First-principles data

Task: estimate the r²SCAN result for Ir5Cr2V [Immm].
Answer: magnetic moment at the V site -0.23 Bohr magnetons

Task: estimate the r2SCAN+rVV10 result for Eu2Sr2Sb2O [I4/mmm].
Answer: magnetic moment at the Eu site 6.64 Bohr magnetons, magnetic moment at the Sb site -0.06 Bohr magnetons and magnetic moment at the O site -0.08 Bohr magnetons

Q: What does r2SCAN+rVV10 give for U2CeCs2Se6 [C2/m]?
A: The magnetic moment at the Ce site is 1.03 Bohr magnetons and the magnetic moment at the U site is 2.35 Bohr magnetons.

Task: estimate the r2SCAN+U result for SrCaCuF6 [C2/c].
Answer: magnetic moment at the Cu site 0.82 Bohr magnetons